Simulation summary

- Zr2OsCo (space group No. 166), (110) plane strained biaxially by +1.5%: r²SCAN (remark: not the ground state) near-Fermi-level density of states (DOS, window half-width ≈ 0.4 eV) 0.517 states/eV per atom, largest on-site spin moment 1.627 μ_B, strain energy per atom 6.526 meV atom⁻¹, average of the two in-plane principal stresses (tension taken as positive) 3.950 GPa